## pristine tungsten (110) substrate, surface W atom (bonded to 10 W, and to Si and C of the adsorbate; 0.1 Å above the adsorbate-free surface's top heavy atom) beside the adsorbed product of the step SiMe3* → SiMe2* + Me* (earlier: SiMe3(NMe2) dissociates at its bond to NMe2), coverage 0.88 per nm²
r²SCAN ΔSCF on r²SCAN+rVV10 geometries results
remark: its lab check passed, but had no case like this; the product may have lower forms
BE(W 4f7/2) relative to the Fermi edge with single-line experimental calibration: 31.25 eV
binding energy offset of the tungsten 4f7/2 photoemission peak from the substrate's own peak: -0.14 eV
W 4f7/2 initial-state shift vs. the substrate line: 0.02 eV
ΔBE_final(W 4f7/2) vs. substrate peak: -0.16 eV